DFT results

According to harmonic transition-state theory on r2SCAN+rVV10//rev-vdW-DF2, the reaction CH3C(C)CH2* → CH3C(C)CH* + H* on W(110) (remark: the same calculation in rev-vdW-DF2 missed its lab check on barriers) has a log10 k<sub>f</sub>(200 °C) in s⁻¹ of 10.3, a log10 k<sub>f</sub>(300 °C) in s⁻¹ of 10.9, a log10 k<sub>f</sub>(400 °C) in s⁻¹ of 11.3 and a base-10 logarithm of the per-site reverse rate constant in s⁻¹ at 300 °C and unit coverages of 2.6.

At the harmonic transition-state theory on r2SCAN+rVV10//rev-vdW-DF2 level, H-H bond scission in adsorbed H<sub>2</sub> to give 2 H* on Mo(110) precovered by 6.2 Br nm⁻² (A = 1.12 nm²) (remark: the same calculation in rev-vdW-DF2 missed its lab check on clean surfaces' barriers) shows a log10 k<sub>f</sub>(200 °C) in s⁻¹ of 13.0, a log10 k<sub>f</sub>(300 °C) in s⁻¹ of 13.0, a log10 k<sub>f</sub>(400 °C) in s⁻¹ of 13.0, a base-10 logarithm of the per-site reverse rate constant in s⁻¹ at 300 °C and unit coverages of 4.1 and a log10(reaction probability per collision from the gas) at 300 °C, site blocking by the layer ignored of 0.0.